Simulation summary

Mg2SiO4 in Cmc2_1, +1.2% equibiaxial strain in (001) by HSE06 hybrid DFT → calculated energy band gap 6.52 eV [observed: unstrained Mg2SiO4 (forsterite, olivine, Pnma): band gap = 8.8 eV (approximate)]
HgSc2Se2Te2 in C2 by HSE06 hybrid DFT → average distance from the Sc site to its 4 nearest neighbors 2.683 Å
Na2LiLu3S6 in C2/m by r2SCAN meta-GGA → low-frequency dielectric constant 17.1
CuTiSn in P6_3mc by r2SCAN meta-GGA → calculated energy band gap 0.00 eV
TaAu in Pmmn by PET-OMAD-S (machine-learned potential) → compression modulus 201 GPa
HgZn5S4Te2 in Cm by PET-MAD-S 1.6 (machine-learned potential) → G_Hill 25.93 GPa, aggregate Young's modulus Y (VRH) 68.04 GPa, νH 0.312, polycrystalline longitudinal sound velocity 4.200 km/s, aggregate shear-wave velocity VS 2.196 km/s, θD from the mean sound velocity 255.6 K
ordered AlAs0.6Sb0.4 in Imm2 by BEEF-vdW → CBM effective mass 0.10 m₀
Ti3Sn in P4/mmm by HSE06 hybrid DFT → average volume per atom 17.8 A^3/atom
AuIn2 in Fm-3m, +0.8% uniaxial strain along [111] by DFT (PBEsol) → density of states within about 0.2 eV of the Fermi energy 0.345 states/eV per atom, average vF 11.52 10⁵ m/s, strain-induced change in total energy 0.096 meV atom⁻¹, σ (uniaxial, tension positive) 0.344 GPa
CsBa2O6At in R-3, using the RbBa2O6At cell parameters by r2SCAN meta-GGA → low-frequency dielectric constant 12.0
Mn2N in P63/mmc, at 6 GPa by HSE06 hybrid DFT → density of states within about 0.2 eV of the Fermi energy 0.488 states/eV per atom
PdInAu2Sn2 in R3m by MACE-MPA-0 (machine-learned potential) → heat of formation -0.21 eV/atom
VHf2S3Se3 in P3m1 by r2SCAN+rVV10 → calculated energy band gap 0.00 eV
ε1-Cu3Ge in Pmmn by MACE-MPA-0 (machine-learned potential) → lowest q = 0 optical phonon frequency ν_opt (minus sign if imaginary) 83.67 1/cm
CsKBi2O4 in C2 by HLE16 → mean clamped-ion dielectric constant 3.122, direction-averaged n(0) 1.767
MgTiCu2 in Fm-3m by r2SCAN meta-GGA → heat of formation -0.09 eV/atom
WRuSiGe3 in Amm2 by LAK → average volume per atom 14.9 A^3/atom
Al3As2Sb in Cmc21, on the lattice of Ga3As2Sb by HSE06 hybrid DFT → calculated Eg (direct) 1.925 eV
Ca2Pd3Si in R-3m by SCAN → heat of formation -0.86 eV/atom
MgGeN2 in R-3m, +1.5% equibiaxial strain in (10-10) by DFT (PBEsol) → lowest q = 0 optical phonon frequency ν_opt (minus sign if imaginary) 192.0 1/cm, isotropic average of the lattice thermal conductivity tensor at 300 K 14.76 W m⁻¹ K⁻¹, lattice thermal conductivity perpendicular to the c axis at 300 K 16.59 W m⁻¹ K⁻¹, phonon thermal conductivity along the c-axis at 300 K 11.10 W m⁻¹ K⁻¹, mean phonon thermal conductivity κph at 300 K, excluding phonon-isotope scattering 15.40 W m⁻¹ K⁻¹
Al5As2Bi3 in R3m by DFT (PBEsol) (remark: without LO-TO splitting) → highest optical phonon frequency at Γ 344 1/cm
CsInBr3 in Imm2, -3% equibiaxial strain in (001) by r2SCAN meta-GGA → maximum first-shell bond length around cesium 3.860 Å, strain along the (001) plane normal 1.598 %
Ag2CdI4 in I-42m by PET-OMat-S (machine-learned potential) → heat of formation -0.54 eV/atom
ordered Ga0.2Al0.8P in I-4m2 by HSE06 hybrid DFT → calculated energy band gap 2.26 eV
TaAl2Cu in P4/mmm by SevenNet-l3i5 (machine-learned potential) → average volume per atom 14.8 A^3/atom
KLi2LaP2 in P-3m1 by SCAN0 → calculated Eg (direct) 2.911 eV
Y2CuPt in Fm-3m by r2SCAN meta-GGA → average volume per atom 20.9 A^3/atom
CuAlTe2 in Pm by rVV10 → average volume per atom 27.0 A^3/atom
Ag2CuTaTe4 in P-42m by PET-OMAD-S (machine-learned potential) → C44 11.62 GPa, νH 0.272, polycrystalline longitudinal sound velocity 2.357 km/s, aggregate shear-wave velocity VS 1.319 km/s, θD from the mean sound velocity 141.8 K
Sr2AlNbO6 in I4/m by HSE06 hybrid DFT (remark: doubtful) → CBM effective mass 0.87 m₀
Ti3Co in P6_3/mmc, using the Ti3Ga cell parameters by r2SCAN meta-GGA → lowest q = 0 optical phonon frequency ν_opt (minus sign if imaginary) -154.6 1/cm
Al3VO4Cl4 in Fmm2 by rev-vdW-DF2+U → highest spin magnetic moment among all atomic sites 1.904 μB